compound & space group & functional & remark & result \\
\hline
CuPdYGe2 & I-4m2, tetragonal & r2SCAN & metallic, and in good metals electrons carry most of the heat & Pugh's ratio B/G 2.42; longitudinal wave velocity 4.88 km s⁻¹; S-wave velocity VS 2.52 km s⁻¹; vm 2.82 km s⁻¹; Debye temperature (ΘD) 324 K; minimum lattice thermal conductivity κ_min 0.82 W/(m K) \\
AuHf4GeC2 & P-6m2, hexagonal & r2SCAN & - & stiffness matrix element C11 299 GPa; stiffness matrix element C12 94.3 GPa; stiffness matrix element C13 108 GPa; stiffness matrix element C33 297 GPa; stiffness matrix element C44 65.4 GPa \\
Mg4Ir7Sb6 & Im-3m & r2SCAN & - & unsigned quadrupole coupling constant (QCC) of Sb 34.3 MHz; max. NQR freq. (Sb) 10.3 MHz \\
Hf4AgAu & P4/mmm & r2SCAN & - & N(EF) including spin-orbit coupling 0.32 per eV per atom \\
Ba3Au3Ga2 & Cmcm & r2SCAN & - & plasma energy ħω_p 2.25 eV; rms Fermi velocity ⟨v_F²⟩^(1/2) 3.01 ×10⁵ m/s; interconnect figure of merit ρλ 32.7 ×10⁻¹⁶ Ω m²; lowest Drude plasma frequency 1.79 eV; largest principal plasma frequency 2.56 eV; ρ × λ (best axis) 26.5 ×10⁻¹⁶ Ω m² \\
C10H10Cl2CuN2 & P21/c & r²SCAN+rVV10 & - & occupation n_2p per N atom 3.6; barycentre of the filled part of the N 2p band referenced to the valence band edge Ev -5.37 eV; occupation n_1s per H atom 0.7; barycentre of the filled part of the H 1s band referenced to the valence band edge Ev -6.48 eV; occupation n_3d per Cu atom 9.3; barycentre of the filled part of the Cu 3d band referenced to the valence band edge Ev -2.12 eV \\
IOF3 & P212121 & r²SCAN+rVV10 shifted to the HSE06 gap & - & long-wavelength index of refraction 1.79; ion-clamped dielectric constant 3.22; RI at 589 nm 1.83; zero-frequency electronic birefringence Δn(0) 0.086; 589 nm birefringence 0.095; constringence 28 \\
Ga4AuPd3La2 & P-4m2, tetragonal & r2SCAN & - & Vzz(La) 4.04 ×10²¹ V/m²; La quadrupolar asymmetry parameter ηQ 0.24; unsigned quadrupole coupling constant (QCC) of La 20.1 MHz; max. NQR freq. (La) 4.29 MHz \\